First-principles data

We ran RPBE//rev-vdW-DF2 on CH2CCHCHCHCHCHCH(a) → CHCHCHCHCHCHCCH(a) + H(a) on the Al-terminated (001) face of θ-CuAl2 (remark: not checked against measurements) and found that its energy of reaction with all species adsorbed separately is 0.43 eV.
We ran r2SCAN+rVV10//rev-vdW-DF2 on the reaction TaH3(Cp)* → TaH3* + (Cp)* on N-terminated ε-TaN(10-11) (remark: this method puts whole depositions too far uphill) and found that its energy of reaction with all species adsorbed separately is 0.70 eV.
When the reaction Rh(cod)(Cp)* + H* → Rh(cod)* + CpH* on Rh(111) (cod: 1,5-cyclooctadiene) is calculated with r2SCAN+rVV10//rev-vdW-DF2 (remark: this method puts whole depositions too far uphill; the slab's lower magnetic state isn't used), the energy of reaction with all species adsorbed separately is -1.47 eV.
When the reaction TiCl4 → TiCl3* + Cl* on amorphous Al2O3 with 7.2 OH/nm² (supercell area of 1.11 nm²) is calculated with optB88-vdW//r2SCAN+rVV10 (remark: not checked against measurements; one patch of a glass that a learned potential made; other bonds change too; the slab has a lower form), the adsorbed-product state energy with respect to the isolated reactants is -1.28 eV.
We ran optB88-vdW//r2SCAN+rVV10 on the reaction HfCp2Cl2 → C10H9Cl2Hf* + H* (by C-H scission; HfCp2Cl2 = dichlorobis(cyclopentadienyl)hafnium) on bare Ru(0001) (1.01 nm² cell) (remark: not checked against measurements; other bonds change too) and found that its ΔE_r for forming the adsorbed products from the non-interacting reactants, with the surface annealed is -1.90 eV.
When the reaction Cl* + H* → HCl(g) (recombinative desorption) at two neighbouring top atoms (Si-Cl and Ge-H) on Si(111) with H termination away from the reaction site (surface supercell of 1.15 nm²) is calculated with rev-vdW-DF2//r2SCAN+rVV10 (remark: not checked against measurements; a state with two lone dangling bonds may have a lower, spin-polarized form), the reaction energy ΔE_r to the isolated products is 2.86 eV, the reaction energy with products still adsorbed is 2.36 eV and the E_des (product) is 0.50 eV.
We ran ωB97M-V//r2SCAN+rVV10 on the reaction [C2H5S]* + HfCl4 → Cl* + [C2H5S]HfCl3 at a full inhibitor layer of ethanethiol (bound by EtSH + OH* → C2H5S* + H2O; 3.3 per nm²), less one molecule per cell, on amorphous HfO2 with 6.7 OH per nm² (1.19 nm² cell) (remark: not checked against measurements; in the adsorbed product the ligand only bridges to the surface; one patch of a glass that a learned potential made) and found that its adsorbed-product state energy with respect to the isolated reactants is -1.67 eV.
When the reaction [C2H5O]* + Hf(NMe2)4 → NMe2* + [C2H5O]Hf(NMe2)3 (Hf(NMe2)4 = tetrakis(dimethylamido)hafnium) at a full inhibitor layer of ethanol (bound by EtOH + OH* → C2H5O* + H2O; 4.5 per nm²), less one molecule per cell, on hydroxylated monoclinic ZrO2(-111), with 4.5 bridging OH per nm² (1.33 nm² cell) is calculated with ωB97M-V//r2SCAN+rVV10 (remark: not checked against measurements), the ΔE, separated reactants → separated products is 2.11 eV.
When CH2CC(ads) → CH2(ads) + C2(ads) on hexagonal MoSi2(10-11) (Si termination) is calculated with optB88-vdW//rev-vdW-DF2 (remark: not checked against measurements), the energy of reaction with all species adsorbed separately is 0.16 eV.
We ran RPBE//rev-vdW-DF2 on splitting of SiCl3CH3* into co-products CH3* and SiCl3* on the (111) face of nickel (remark: not checked against measurements) and found that its energy of reaction with all species adsorbed separately is 0.15 eV.
We ran r2SCAN+rVV10//rev-vdW-DF2 on splitting of Co(CH2CHCH2)(CO)2* into co-products Co(CO)2* and CH2CHCH2* on the (0001) face of cobalt (remark: this method puts whole depositions too far uphill; its magnetic state may differ from rev-vdW-DF2's) and found that its energy of reaction with all species adsorbed separately is -0.41 eV.
We ran ωB97M-V//r2SCAN+rVV10 on the reaction Mo(MeCp)(CO)2(NO) → Mo(MeCp)(CO)(NO)* + CO (Mo(MeCp)(CO)2(NO) = dicarbonyl(methylcyclopentadienyl)(nitrosyl)molybdenum) at a full inhibitor layer of acetic acid (bound by AcOH + NH2* → C2H3O2* + NH3; 4.3 per nm²) on amorphous Si3N4 with surface densities of 4.3 NH2 and 4.3 NH per nm² (supercell area of 1.16 nm²) (remark: not checked against measurements; its edge-sharing tetrahedra may be unusually reactive; one patch of a glass that a learned potential made; the slab has a lower form) and found that its adsorbed-product state energy with respect to the isolated reactants is 0.56 eV and its ΔE, separated reactants → separated products is 0.76 eV.